Computed values

rVV10 gives AlGaF6 in R-3 a mixing enthalpy with respect to R-3c GaF3 and R-3c AlF3 of 5.951 meV per atom.